{"compound": "(001) slab of HfO2 in the polar orthorhombic Pca2_1 phase between the LaO faces of shorted LaNiO3(001) electrodes", "system": "8 cation planes thick, cubic perovskite LaNiO3 strained to fit the film, abrupt single-domain model, polarization counted from cubic fluorite", "method": "r²SCAN+rVV10", "remark": "the same calculation in HSE06 missed its lab check; the electrode is strained by up to 6.6%; an electrode reconstructed", "φBn at the interface where P points from the electrode into the film [eV]": 3.28, "n-type Schottky barrier with polarisation pointing towards the interface [eV]": 2.97, "hole barrier height for polarization directed away from the interface [eV]": 1.64, "hole barrier height for polarization directed toward the interface [eV]": 1.95}
{"compound": "a shorted capacitor of tetragonal (P4mm) KNbO3 (001) between IrO2-ended SrIrO3(001) electrodes", "system": "17 cation planes thick, ending in KO, cubic perovskite SrIrO3 strained to fit the film, abrupt single-domain model", "method": "r²SCAN+rVV10", "remark": "the same calculation in HSE06 missed its lab check; sensitive to spin", "φBn at the interface where P points from the electrode into the film [eV]": 1.30, "n-type Schottky barrier with polarisation pointing towards the interface [eV]": 0.42, "hole barrier height for polarization directed away from the interface [eV]": 0.67, "hole barrier height for polarization directed toward the interface [eV]": 1.55}
{"compound": "short-circuited Ag(111)/Hf0.5Zr0.5O2(001)/Ag(111) capacitor with a polar Pca2_1 film", "system": "8 cation planes thick, ordered alloy, fcc Ag strained to fit the film, abrupt single-domain model, polarization counted from cubic fluorite", "method": "PBEsol with a finer k-mesh on r²SCAN+rVV10 geometries", "remark": "the same calculation in HSE06 missed its lab check", "φBn at the interface where P points from the electrode into the film [eV]": 1.65, "n-type Schottky barrier with polarisation pointing towards the interface [eV]": 1.80, "hole barrier height for polarization directed away from the interface [eV]": 2.39, "hole barrier height for polarization directed toward the interface [eV]": 2.24}
{"compound": "MFM capacitor at 0 V (ferroelectric: tetragonal P4mm KNbO3 (001), both electrodes: Ag (001))", "system": "17 cation planes thick, ending in NbO2, fcc Ag strained to fit the film, abrupt single-domain model, polarity named as it started", "method": "RPBE on r²SCAN+rVV10 geometries", "remark": "the same calculation in HSE06 missed its lab check; the film lost most of its polarization as it relaxed; sensitive to the k-mesh; carriers spilled into the film in r2SCAN+rVV10, so barriers and fields reflect a pinned band edge, not the interface; rough, as the potential in the film isn't linear", "φBn at the interface where P points from the electrode into the film [eV]": -0.49, "n-type Schottky barrier with polarisation pointing towards the interface [eV]": -0.45, "hole barrier height for polarization directed away from the interface [eV]": 2.09, "hole barrier height for polarization directed toward the interface [eV]": 2.05}
{"compound": "wurtzite-phase AlN (0001) layer between two grounded Si-terminated NiSi2 (111) contacts", "system": "8 cation planes thick, fluorite-type NiSi2 strained to fit the film, abrupt single-domain model", "method": "PBEsol on r²SCAN+rVV10 geometries", "remark": "the same calculation in HSE06 missed its lab check; the electrode is strained by up to 5.8%; an electrode reconstructed", "φBn at the interface where P points from the electrode into the film [eV]": 1.44, "n-type Schottky barrier with polarisation pointing towards the interface [eV]": 2.34, "hole barrier height for polarization directed away from the interface [eV]": 2.80, "hole barrier height for polarization directed toward the interface [eV]": 1.90}
{"compound": "a shorted capacitor of tetragonal (P4mm) PbTiO3 (001) between Cu(001) electrodes", "system": "17 cation planes thick, ending in PbO, fcc Cu strained to fit the film, abrupt single-domain model", "method": "RPBE on r²SCAN+rVV10 geometries", "remark": "the same calculation in HSE06 missed its lab check; the electrode is strained by up to 8.7%; a band edge is near the Fermi level in r2SCAN+rVV10, so carriers may spill into the film", "φBn at the interface where P points from the electrode into the film [eV]": 1.19, "n-type Schottky barrier with polarisation pointing towards the interface [eV]": 0.14, "hole barrier height for polarization directed away from the interface [eV]": 0.55, "hole barrier height for polarization directed toward the interface [eV]": 1.60}
{"compound": "tetragonal P4mm PbTiO3(001) slab between two TiN(001) contacts held at the same potential", "system": "17 cation planes thick, ending in TiO2, rock-salt TiN strained to fit the film, abrupt single-domain model", "method": "PBEsol with a finer k-mesh on r²SCAN+rVV10 geometries", "remark": "the same calculation in HSE06 missed its lab check; the electrode is strained by up to 8.1%; sensitive to the k-mesh; carriers spilled into the film in r2SCAN+rVV10, so barriers and fields reflect a pinned band edge, not the interface", "φBn at the interface where P points from the electrode into the film [eV]": 0.12, "n-type Schottky barrier with polarisation pointing towards the interface [eV]": -0.58, "hole barrier height for polarization directed away from the interface [eV]": 1.48, "hole barrier height for polarization directed toward the interface [eV]": 2.17}
{"compound": "short-circuited Mo(110)/Hf0.5Zr0.5O2(001)/Mo(110) capacitor with a polar Pca2_1 film", "system": "8 cation planes thick, ordered alloy, bcc Mo strained to fit the film, single domain, polarization counted from cubic fluorite, with Si in place of all the outermost cations at its top interface, polarized away from the top interface", "method": "PBEsol with a finer k-mesh on r²SCAN+rVV10 geometries", "remark": "the same calculation in HSE06 missed its lab check", "φBn at the interface where P points from the electrode into the film [eV]": 1.27, "n-type Schottky barrier with polarisation pointing towards the interface [eV]": 1.26, "hole barrier height for polarization directed away from the interface [eV]": 2.81, "hole barrier height for polarization directed toward the interface [eV]": 2.82}
{"compound": "wurtzite-phase AlN (0001) layer between two grounded N-terminated VN (111) contacts", "system": "8 cation planes thick, rock-salt VN strained to fit the film, abrupt single-domain model", "method": "r²SCAN+rVV10", "remark": "the same calculation in HSE06 missed its lab check; the electrode is strained by up to 5.6%; an electrode reconstructed", "φBn at the interface where P points from the electrode into the film [eV]": 3.57, "n-type Schottky barrier with polarisation pointing towards the interface [eV]": 4.10, "hole barrier height for polarization directed away from the interface [eV]": 1.37, "hole barrier height for polarization directed toward the interface [eV]": 0.84}
{"compound": "zero-bias junction of FE ZrO2(001) (Pca2_1) with O-terminated RuO2(100) on both sides", "system": "8 cation planes thick, rutile RuO2 strained to fit the film, abrupt single-domain model, polarization counted from cubic fluorite, polarity named as it started", "method": "PBEsol with a finer k-mesh on r²SCAN+rVV10 geometries", "remark": "the same calculation in HSE06 missed its lab check; the film's middle turned into the tetragonal phase; an electrode reconstructed; sensitive to spin", "φBn at the interface where P points from the electrode into the film [eV]": 2.32, "n-type Schottky barrier with polarisation pointing towards the interface [eV]": 2.39, "hole barrier height for polarization directed away from the interface [eV]": 1.74, "hole barrier height for polarization directed toward the interface [eV]": 1.67}
{"compound": "a shorted capacitor of tetragonal (P4mm) PbTiO3 (001) between Pt(001) electrodes", "system": "17 cation planes thick, ending in PbO, fcc Pt strained to fit the film, single domain, with Ba in place of all the outermost cations at its top interface, polarized away from the top interface", "method": "PBEsol with a finer k-mesh on r²SCAN+rVV10 geometries", "remark": "the same calculation in HSE06 missed its lab check; an interface reacted", "φBn at the interface where P points from the electrode into the film [eV]": 1.30, "n-type Schottky barrier with polarisation pointing towards the interface [eV]": 0.80, "hole barrier height for polarization directed away from the interface [eV]": 0.39, "hole barrier height for polarization directed toward the interface [eV]": 0.88}
{"compound": "zero-bias junction of FE ZrO2(001) (Pca2_1) with V-terminated VN(111) on both sides", "system": "8 cation planes thick, rock-salt VN strained to fit the film, abrupt single-domain model, polarization counted from cubic fluorite", "method": "spin-polarized r²SCAN+rVV10 on geometries relaxed without spin", "remark": "the same calculation in HSE06 missed its lab check; the electrode is strained by up to 5.0%", "φBn at the interface where P points from the electrode into the film [eV]": 1.15, "n-type Schottky barrier with polarisation pointing towards the interface [eV]": 1.38, "hole barrier height for polarization directed away from the interface [eV]": 3.27, "hole barrier height for polarization directed toward the interface [eV]": 3.04}
{"compound": "a shorted capacitor of tetragonal (P4mm) PbZr0.5Ti0.5O3 (001) between Cu(001) electrodes", "system": "17 cation planes thick, ending in (Zr,Ti)O2, ordered alloy, fcc Cu strained to fit the film, abrupt single-domain model", "method": "LDA on r²SCAN+rVV10 geometries", "remark": "the same calculation in HSE06 missed its lab check; a band edge may be pinned at the Fermi level", "φBn at the interface where P points from the electrode into the film [eV]": 1.13, "n-type Schottky barrier with polarisation pointing towards the interface [eV]": 0.10, "hole barrier height for polarization directed away from the interface [eV]": 1.22, "hole barrier height for polarization directed toward the interface [eV]": 2.25}
{"compound": "a shorted capacitor of polar (Pca21) Hf0.5Zr0.5O2 (111) between Ru(0001) electrodes", "system": "6 cation planes thick, ordered alloy, hcp Ru strained to fit the film, abrupt single-domain model, polarization counted from cubic fluorite, with La in place of all the outermost cations and 1/2 O removed for each outermost cation at its top interface, polarized toward the top interface", "method": "PBEsol on r²SCAN+rVV10 geometries", "remark": "the same calculation in HSE06 missed its lab check", "φBn at the interface where P points from the electrode into the film [eV]": 1.50, "n-type Schottky barrier with polarisation pointing towards the interface [eV]": 1.94, "hole barrier height for polarization directed away from the interface [eV]": 2.45, "hole barrier height for polarization directed toward the interface [eV]": 2.01}
{"compound": "zero-bias junction of FE Hf0.5Zr0.5O2(111) (Pca2_1) with N-terminated WN(0001) on both sides", "system": "6 cation planes thick, ordered alloy, NiAs-type WN strained to fit the film, abrupt single-domain model, polarization counted from cubic fluorite", "method": "r²SCAN+rVV10", "remark": "the same calculation in HSE06 missed its lab check; an electrode reconstructed", "φBn at the interface where P points from the electrode into the film [eV]": 1.82, "n-type Schottky barrier with polarisation pointing towards the interface [eV]": 2.41, "hole barrier height for polarization directed away from the interface [eV]": 2.76, "hole barrier height for polarization directed toward the interface [eV]": 2.18}
{"compound": "a shorted capacitor of wurtzite AlN (0001) between Al-ended NiAl(001) electrodes", "system": "8 cation planes thick, CsCl-type NiAl strained to fit the film, abrupt single-domain model", "method": "HSE06 band edges on the r²SCAN+rVV10 line-up", "remark": "this method missed its lab check; the electrode is strained by up to 6.0%", "φBn at the interface where P points from the electrode into the film [eV]": 1.95, "n-type Schottky barrier with polarisation pointing towards the interface [eV]": 2.90, "hole barrier height for polarization directed away from the interface [eV]": 3.75, "hole barrier height for polarization directed toward the interface [eV]": 2.79}